DFT results

## Ta2NbVN4 (#25), neutral Nb vacancy (Vac_{Nb}), 32-atom supercell, referenced to the pure elements
hybrid DFT (HSE06) results
remark: doubtful: it includes the strain energy of another functional's geometry
E_f: 4.8 eV

## Ge2OF4 (#9), neutral H in an interstitial position (H_{i}), 28-atom supercell, referenced to the pure elements
rVV10 results
E_f: 0.3 eV

## W2SSeTe2 (#156), neutral S vacancy (VS), 24-atom supercell, referenced to the pure elements
rev-vdW-DF2 results
E_f: 4.0 eV

## Zr4GaSnC2 (#187), neutral Zr antisite on the Ga site (ZrGa), 32-atom supercell, referenced to the pure elements
DFT (LDA) results
remark: doubtful: it includes the strain energy of another functional's geometry
E_f: 1.6 eV

## SnGeSTe (#6), neutral S antisite on the Te site (STe), 32-atom supercell, referenced to the pure elements
DFT (LDA) results
remark: doubtful: it includes the strain energy of another functional's geometry
E_f: -0.6 eV

## YB2C2 (#127), neutral B interstitial (B_{i}), 40-atom supercell, referenced to the pure elements
DFT-PBEsol results
E_f: 2.3 eV

## HfZrTi2Si8 (#6), neutral Ti vacancy (VTi) (site 2 of 2), 24-atom supercell, referenced to the pure elements
DFT (r2SCAN) results
E_f: 3.3 eV

## Ga5As2Sb3 (#8), neutral Ga vacancy (VGa) (site 3 of 5), 30-atom supercell, referenced to the pure elements
PET-OMat-S (machine-learned potential) results
E_f: 2.4 eV

## Sc6Ag5Bi (#71), neutral Sc vacancy (VSc) (next to 7 Ag, 1 Bi and 6 Sc), 24-atom supercell, referenced to the pure elements
hybrid DFT (HSE06) results
remark: doubtful: it includes the strain energy of another functional's geometry
E_f: 1.7 eV

## Ga3AlN4 (#42), neutral Al antisite on the Ga site (AlGa) (site 1 of 3), 32-atom supercell, referenced to the pure elements
DFT (LDA) results
remark: doubtful: it includes the strain energy of another functional's geometry
E_f: -1.9 eV

## MgPd7Sb2As2 (#12), neutral Pd vacancy (VPd) (12-fold site), 48-atom supercell, referenced to the pure elements
PET-OMAD-S (machine-learned potential) results
E_f: 1.4 eV

## V3O7 (Pmmn), neutral V vacancy (7-fold site), 40-atom cell, V-rich
rVV10 results
E_f: 9.3 eV

## Zn2SeTe (#156), neutral Te antisite on the Se site (TeSe), 36-atom supercell, referenced to the pure elements
hybrid DFT (HSE06) results
E_f: 0.4 eV

## Pt2AuCu5 (I4/mmm), neutral Pt-on-Cu antisite (next to 2 Au, 6 Cu and 4 Pt), 32-atom cell, from the pure elements
PET-OMat-S (machine-learned potential) results
E_f: 0.3 eV

## MgY3Pd2CuAl2 (Amm2), neutral Mg-on-Al antisite, 36-atom cell, from the pure elements
hybrid DFT (HSE06) results
remark: doubtful: it includes the strain energy of another functional's geometry
E_f: 0.7 eV

## Cd3HgTe4 (P3m1), neutral Cd vacancy (site 2 of 3), 32-atom cell, from the pure elements
MACE-MPA-0 (machine-learned potential) results
E_f: 1.5 eV